Formula	System	Functional	Result
HCO on Ir(100)	-	rev-vdW-DF2	net Bader charge on the adsorbate -0.58 e; work function change on adsorption (one adsorbate per 1.19 nm²) -0.18 eV; highest harmonic wavenumber of the adsorbate 2954 cm-1
H2O adsorbed on Rh(211) precovered with 1.7 acac per nm²	1.78 nm² cell, acac: acetylacetonate	rev-vdW-DF2	net Bader charge on the adsorbate 0.07 e; work function change on adsorption -0.17 eV; highest harmonic wavenumber of the adsorbate 3685 cm-1